DFT results

Crystal & Space group & Case & Method & Remark & Result \\
\hline
BaS2 & Immm & +1.2% biaxial strain in the (010) plane & HSE06 & - & longest distance from S to its first shell of neighbours 2.090 Å; strain normal to the (010) plane -0.874 % \\
triclinic NaAgHgGeSSe3 & P1 & +2% biaxial strain parallel to (010) & HSE06 & - & longest distance from S to its first shell of neighbours 2.701 Å; strain normal to the (010) plane -2.560 % \\
orthorhombic Sc4Se3SCl4 & Fmm2 & +1% biaxial strain parallel to (001) & r²SCAN+D3(BJ) & - & longest distance from S to its first shell of neighbours 2.622 Å; strain normal to the (001) plane -0.546 % \\
Cs2Cd2SSe2 & C2/m & -1% biaxial strain in the (100) plane & HSE06 & - & longest distance from S to its first shell of neighbours 2.487 Å; strain normal to the (100) plane 0.842 % \\
monoclinic Mg4STe3 & Cm & -1% biaxial strain parallel to (001) & r2SCAN & - & longest distance from S to its first shell of neighbours 2.550 Å; strain normal to the (001) plane 1.163 % \\
orthorhombic Au2ZnSiS4 & Pmn2_1 & -1.2% biaxial strain parallel to (001) & HSE06 & doubtful: two programs disagree under PBEsol & longest distance from S to its first shell of neighbours 2.533 Å \\
Ta6Te3S & Amm2 & -3% uniaxial strain along [010] & r²SCAN+D3(BJ) & - & longest distance from S to its first shell of neighbours 2.609 Å; mean transverse strain 1.037 % \\
orthorhombic Cs3TaS2Se2 & Fmm2 & - & HSE06 & - & longest distance from S to its first shell of neighbours 2.252 Å \\
orthorhombic PbCd2S3 (lead cadmium sulfide) & Imm2 & - & r2SCAN & - & longest distance from S to its first shell of neighbours 2.804 Å \\
monoclinic SnPtS2TeSe & C2/m & +2.4% uniaxial deformation along [010] & r²SCAN+D3(BJ) & - & longest distance from S to its first shell of neighbours 2.642 Å; mean transverse strain -1.123 % \\
monoclinic GaAlS3 (gallium aluminum sulfide) & Cc & +1% uniaxial deformation along [001] & r2SCAN & - & longest distance from S to its first shell of neighbours 2.335 Å; mean transverse strain -0.263 % \\
monoclinic SbS2 & C2/m & -1% biaxial strain parallel to (001) & r²SCAN+D3(BJ) & - & longest distance from S to its first shell of neighbours 2.709 Å; strain normal to the (001) plane 0.496 % \\
BiSBr & P21/m & -0.8% biaxial strain in the (100) plane & HSE06+D3 & - & longest distance from S to its first shell of neighbours 2.720 Å; strain normal to the (100) plane 1.150 % \\
orthorhombic Sc2S2Te & Immm & +1.5% biaxial strain parallel to (100) & r2SCAN & - & longest distance from S to its first shell of neighbours 2.613 Å; strain normal to the (100) plane -0.792 % \\
orthorhombic Ba5SSe4 & Immm & +0.8% uniaxial deformation along [010] & r2SCAN & - & longest distance from S to its first shell of neighbours 3.330 Å; mean transverse strain -0.110 % \\
orthorhombic RbHS & Cmcm & +1% biaxial strain parallel to (001) & r2SCAN & - & longest distance from S to its first shell of neighbours 1.347 Å; strain normal to the (001) plane -0.686 % \\
monoclinic HfS3 (hafnium sulfide) & P2_1/m & +2% uniaxial deformation along [100] & HSE06+D3 & - & longest distance from S to its first shell of neighbours 2.734 Å; mean transverse strain -0.253 % \\
monoclinic Al2S3 (aluminum sulfide) & C2/m & -3% biaxial strain parallel to (001) & r²SCAN+D3(BJ) & - & longest distance from S to its first shell of neighbours 2.295 Å; strain normal to the (001) plane 1.594 % \\
tetragonal CuGa2AsS2 & I-4m2 & +2% [100] uniaxial strain, lateral dimensions fixed & HSE06 & doubtful: two programs disagree under PBEsol & longest distance from S to its first shell of neighbours 2.364 Å \\
triclinic MgIn2SeS3 & P1 & - & r2SCAN & - & longest distance from S to its first shell of neighbours 2.487 Å \\
orthorhombic Mg5SSe4 & Immm & at 8 GPa & r2SCAN & - & longest distance from S to its first shell of neighbours 2.622 Å; change in volume -9.068 % \\
enargite-type Cu3PS4 & - & -1.6% biaxial strain parallel to (001) & r2SCAN & - & longest distance from S to its first shell of neighbours 2.297 Å; strain normal to the (001) plane 0.973 % \\
monoclinic K2CaSn2S4 (potassium calcium tin sulfide) & C2/m & +2.4% biaxial strain parallel to (100) & PBEsol & - & longest distance from S to its first shell of neighbours 2.813 Å; strain normal to the (100) plane -2.994 % \\
monoclinic PbSnSSe & P2/m & -0.8% biaxial strain parallel to (010) & r2SCAN & - & longest distance from S to its first shell of neighbours 3.030 Å; strain normal to the (010) plane 0.680 % \\